First-principles data

- monoclinic zirconia, Ru_Zr, charge 0, spin 1, about C1 symmetry, nucleus: Zr with 7 O at 2.05 to 2.26 Å, 3.17 Å from the atom with the most spin: DFT-HSE06 (remark: hardly checked against measurements for such a metal; the isotropic part is numerically unsure by about 3 MHz; the isotropic part lacks core polarization) A(⁹¹Zr) principal value (smallest in magnitude) -9.32 MHz, A(⁹¹Zr) principal value (middle in magnitude) -9.95 MHz, ⁹¹Zr hyperfine interaction tensor eigenvalue of greatest magnitude -12.6 MHz